{"compound": "monoclinic Ge2SSe", "space_group": "P2_1/m, No. 11", "system": "free-standing 2D crystal, 2-layer", "method": "WC", "hole mass (harmonic mean over directions) [m_e]": 0.309}
{"compound": "monoclinic YSc3AlN5", "space_group": "Cm, No. 8", "method": "LDA", "remark": "doubtful: the gap is so narrow that the bands may be inverted", "hole mass (harmonic mean over directions) [m_e]": 0.400}
{"compound": "monoclinic WMoS3Se", "space_group": "Cm, No. 8", "method": "vdW-DF-cx", "hole mass (harmonic mean over directions) [m_e]": 0.722}
{"compound": "rhombohedral InGaSe2", "space_group": "R3m, No. 160", "method": "PBE+D3(BJ)", "hole mass (harmonic mean over directions) [m_e]": 0.119, "shear modulus (Hill average) [GPa]": 16.97, "Young's modulus (Hill average) [GPa]": 42.59, "elastic constant C11 [GPa]": 75.91, "elastic constant C12 [GPa]": 21.76}
{"compound": "CdMgZn2S3Se", "space_group": "Cm", "method": "WC", "hole mass (harmonic mean over directions) [m_e]": 0.406, "energy of mixing from CdZn3S3Se and CdMg3S3Se in the R3m structure [meV/atom]": 0.729}
{"compound": "monoclinic Na3Li3CdBr8", "space_group": "C2/m, No. 12", "method": "r²SCAN+D3(BJ)", "remark": "doubtful", "hole mass (harmonic mean over directions) [m_e]": 1.508}
{"compound": "Al5P3As2", "space_group": "R3m", "method": "GGA-PBE", "hole mass (harmonic mean over directions) [m_e]": 0.301, "shear modulus (Hill average) [GPa]": 44.06, "Young's modulus (Hill average) [GPa]": 110.8, "elastic constant C11 [GPa]": 143.1, "elastic constant C12 [GPa]": 47.14}
{"compound": "orthorhombic GaAl2SbAs2", "space_group": "F222, No. 22", "method": "LDA", "hole mass (harmonic mean over directions) [m_e]": 0.109}
{"compound": "triclinic Na4MgZnSi2O8", "space_group": "P1, No. 1", "method": "GGA-PBE", "remark": "doubtful", "hole mass (harmonic mean over directions) [m_e]": 6.056}
{"compound": "zircon-type ZrSiO4", "method": "GGA-PBEsol", "hole mass (harmonic mean over directions) [m_e]": 2.373}
{"compound": "monoclinic Pb4SnTeS4", "space_group": "Cm, No. 8", "method": "GGA-PBEsol", "remark": "doubtful: the gap is so narrow that the bands may be inverted", "hole mass (harmonic mean over directions) [m_e]": 0.099}
{"compound": "monoclinic ScInSi2O7", "space_group": "C2, No. 5", "method": "WC", "hole mass (harmonic mean over directions) [m_e]": 2.304}
{"compound": "Hf2SiGeO8", "space_group": "Immm", "method": "GGA-PBE", "hole mass (harmonic mean over directions) [m_e]": 1.694, "shear modulus (Hill average) [GPa]": 113.0, "Young's modulus (Hill average) [GPa]": 290.0, "highest zone-centre vibration of the computed cell [cm⁻¹]": 802.8, "Poisson's ratio (Hill average)": 0.283, "longitudinal speed of sound in a polycrystal [km/s]": 7.054}
{"compound": "trigonal BaPb2Ti3O9", "space_group": "P3m1, No. 156", "method": "revPBE", "hole mass (harmonic mean over directions) [m_e]": 1.586}
{"compound": "HfZr3Se8", "space_group": "P-3m1", "system": "sheet, 3 layers", "method": "PBE+D3(BJ)", "remark": "doubtful: the gap is so narrow that the bands may be inverted", "hole mass (harmonic mean over directions) [m_e]": 0.177}
{"compound": "rhombohedral ScCl3", "space_group": "R-3, No. 148", "system": "free-standing 2D crystal, 3-layer", "method": "vdW-DF-C09", "hole mass (harmonic mean over directions) [m_e]": 4.445}
{"compound": "Janus SnSSe", "space_group": "P3m1", "system": "sheet, 4 layers", "method": "PBE+D3(BJ)", "hole mass (harmonic mean over directions) [m_e]": 0.424}
{"compound": "rhombohedral Hf2ZrS6", "space_group": "R-3, No. 148", "system": "free-standing 2D crystal, 2-layer", "method": "LDA", "hole mass (harmonic mean over directions) [m_e]": 0.234}
{"compound": "monoclinic NaScZn4N4", "space_group": "P2/m, No. 10", "method": "r²SCAN+D3(BJ)", "hole mass (harmonic mean over directions) [m_e]": 0.388, "shear modulus (Hill average) [GPa]": 88.14, "Young's modulus (Hill average) [GPa]": 219.0, "Poisson's ratio (Hill average)": 0.242, "longitudinal speed of sound in a polycrystal [km/s]": 6.722}
{"compound": "monoclinic Mo2S3Se", "space_group": "P2_1/m, No. 11", "system": "free-standing 2D crystal, 3-layer", "method": "optB88-vdW", "hole mass (harmonic mean over directions) [m_e]": 0.928}
{"compound": "CdMnCl4", "system": "sheet", "method": "PBE+U", "remark": "doubtful", "hole mass (harmonic mean over directions) [m_e]": 1.150}
{"compound": "Al5PSbAs3", "space_group": "Cm", "method": "GGA-PBEsol", "hole mass (harmonic mean over directions) [m_e]": 0.330, "energy of mixing from Al5PAs4 and Al5PSb4 in the Imm2 structure [meV/atom]": 12.69}
{"compound": "orthorhombic Hf2ZrTiN4Br4", "space_group": "Fmm2, No. 42", "system": "free-standing 2D crystal, 1L nanosheet", "method": "PBE+D3(BJ)", "hole mass (harmonic mean over directions) [m_e]": 0.371}
{"compound": "orthorhombic Sb2NbAsO10", "space_group": "Amm2, No. 38", "method": "GGA-PBE", "hole mass (harmonic mean over directions) [m_e]": 1.859, "highest zone-centre vibration of the computed cell [cm⁻¹]": 907.3}